Simulation summary

The F_{N}-Sc_{Ga} complex in GaN (gallium(III) nitride) (overall spin moment 1 μB when the defect charge is +1, 0 μB when it is 0) was studied in HISS (remark: one charge is never the lowest (negative U); it has rearranged away from the named sites; this method missed its lab check), where its (+1/0) thermodynamic transition level above the valence band edge equals 2.92 eV and its (+1/0) thermodynamic transition level below the conduction band edge equals 1.13 eV.

Within r²SCAN with HSE06 band edges, Li_{Hf} in ordered Hf0.5Zr0.5O2 (space group #2) (atomically ordered alloy) (remark: the host's gap may be too narrow; the carriers probably lie mostly on the host's atoms) is found to have a (-1/-3) thermodynamic transition level above the valence band edge of 1.51 eV and a (-1/-3) thermodynamic transition level below the conduction band edge of 3.87 eV.